DFT results

At the TASK on r2SCAN geometries level, cubic BN (F-43m) containing 5.3×10²¹ cm⁻³ substitutional Ge on B sites (6.25% site fraction) (neutral dopants on a regular lattice, r2SCAN cell of the dopant-free crystal, SOC off) (remark: the same calculation in HSE06 missed its lab check) shows an optical effective mass of the electrons of 0.454 m_e and a unscreened plasma energy of 4.02 eV.